| formula | system | method | remark | result |
|---|---|---|---|---|
| Ru4 cluster adsorbed on the bare (100) surface of distorted cubic TaN | energetically best arrangement flat on the substrate | PBEsol | a soft, vacancy-free slab, unlike the real crystal | minimum Ru–Ru distance within the cluster 2.39 Å; nearest-neighbour distance to surface N 2.04 Å; net Bader charge of the cluster -1.13 e; cluster net spin magnetic moment from Hirshfeld analysis 0.0 Bohr magnetons; cluster adhesion energy referenced to the unrelaxed gas-phase cluster in its supported shape (positive means bound) 12.32 eV |
| surface-mediated loss of the CH3N(CH3)CH2C(CH3)O ligand, Cu(CH3N(CH3)CH2C(CH3)O)* → Cu* + CH3N(CH3)CH2C(CH3)O*, on Al-terminated θ-CuAl2(001) | - | rev-vdW-DF2 | this method missed its lab check; the saddle has no imaginary mode on a rigid slab | forward activation barrier from the adsorbed reactant 0.37 eV |
| Ti-terminated rock-salt TiN(111) / L12 Al3Sc(111) junction | bottom → top, 4:1 surface cells, ε_max = 1.8%, close-packed rows ∥ | LAK + Landauer transport | the same calculation in r2SCAN missed its lab check on sharp joins of pure metals; an idealized interface | area-normalized resistance 3.02 fΩ m²; average electron backscattering probability at the interface for incidence from the lower TiN 82.5 %; averaged electron reflection probability from the overlying Al3Sc side 57.5 %; Landauer conductance per unit area 0.2316 ×10¹⁵ S/m² |
| H/Si(100)-(2×1) at 1 ML coverage (one H on each dimerized Si) | band of the C-C stretch of CH3 bonded to C (mixed with the wag of CH2 bonded to C and Si; one mode per cell) at the reacting site after the step Si-H* + Si(nPr)Cl3 → Si-Si(nPr)Cl2* + HCl, A_cell = 1.2 nm² | r²SCAN+rVV10 | not checked against measurements; this method's intensities are noisy on Si and Ge, and weak ones by twofold or more; the product may have lower forms | per-cell infrared absorption intensity for light polarized normal to the surface 0.4 km/mol |
| cleavage of the Al–CH3CH(CH2)CH3 bond in adsorbed Al(CH3CH(CH2)CH3)(CH2CHCH2), yielding Al(CH2CHCH2)* + CH3CH(CH2)CH3*, on Al/Rh-terminated RhAl(110) | - | rev-vdW-DF2 | this method puts whole depositions too far uphill | surface reaction energy ΔE, each adsorbate in its own cell 0.47 eV |
| gas-phase reaction BiF3 + H2O → BiF2(OH) + HF | - | transition-state theory on CCSD(T)//PBE0-D3(BJ) | not checked against measurements; the saddle lies below the separated products; the barrier from the reactants' complex may be much higher | log10 of the pseudo-first-order rate coefficient (s⁻¹) at 200 °C under 100 Pa of the co-reactant 1.5; log10 of the pseudo-first-order rate coefficient (s⁻¹) at 300 °C under 100 Pa of the co-reactant 1.7; log10 of the pseudo-first-order rate coefficient (s⁻¹) at 400 °C under 100 Pa of the co-reactant 1.8 |
| aqueous-phase H2O2 oxidation of the Si(SiH3)3-SiH3 cluster model of Si at its Si-Si bond | stepwise oxidation mechanism, 3 additional explicit waters, etchant concentration 1 mol/L | ωB97M-V/SMD//B3LYP-D4 | this method missed its lab check | reactant-complex free energy at 25 °C, referenced to the free reactants 30.0 kJ/mol; relative Gibbs energy of the intermediate (bond unbroken, 25 °C, separated reactants = 0) 104.0 kJ/mol; free energy of the second transition state (Si–O bond forming, Si–Si and O–O bonds breaking, hydrogen transfer) with respect to the isolated reactants at 25 °C 128.5 kJ/mol; ΔG(separated reactants → product complex) at 25 °C -438.3 kJ/mol |
| a free-standing (-101) film of 8 cation layers cut from monoclinic (P21/c) ZrO2 | with 3 × (O replaced by NH) on each face per 35 Å² cell | HSE06 on r²SCAN+rVV10 geometries | not checked against measurements; sensitive to the arrangement of H; the k-mesh can miss a band edge | bulk-referenced electron affinity (average of the two surfaces) 0.89 eV |